DFT results

* freestanding ZnO thin film with (0001) orientation and 10 cation layers derived from the wurtzite structure (P63mc), 2×2 cell, with 2 × (F⁻ added on the positive face and H⁺ added on the negative face) per 36 Å² cell: r2SCAN+rVV10 (remark: not checked against measurements) percentage change from bulk in the separation of cation layers 7 and 8 (labelled from the positively polarised face) 0.3 %, percentage change from bulk in the separation of cation layers 8 and 9 (labelled from the positively polarised face) 0.3 %, percentage change from bulk in the separation of cation layers 9 and 10 (labelled from the positively polarised face) 0.6 %
* unsupported (101) nanosheet comprising 8 cationic layers of orthorhombic Pca21-Hf0.5Zr0.5O2, polar axis c, Hf and Zr in alternate planes, with 1 NH3 taken up on each face per 37 Å² cell: r2SCAN+rVV10 (remark: not checked against measurements; it may have no barrier to the lower form; only metastable) percentage change from bulk in the separation of cation layers 7 and 8 (labelled from the positively polarised face) -7.4 %